Computed values

Calculations on Cr$_4$Fe$_8$AlGa$_3$ [No. 215] with DFT (PBEsol) (remark: doubtful) yield a magnetic moment per atom of 0.62 Bohr magnetons per atom.
Calculations on a (11$\bar{2}$0)-cut slab of YAu$_2$In (thickness: approx. 9 Å, indexing: ordered cell, substitution: Pt for outermost Au) with HSE06 hybrid DFT yield a work function Φ of 3.91 eV.
With r2SCAN meta-GGA, we obtain for Na$_2$Pb$_{25}$Se$_{27}$ [No. 160] (widely separated impurity pair) (remark: doubtful) an energy change ΔE on forming the pair from isolated defects of 0.481 eV.
With r2SCAN meta-GGA, we obtain for $\mathrm{Bi_{Sn}}^{0}$ in In$_5$Sn$_2$Bi$_4$ [No. 10] (33-site supercell, all Δμ = 0 relative to the elemental phases) (remark: doubtful: it includes the strain energy of another functional's geometry) a formation energy E$_f$ of -0.17 eV.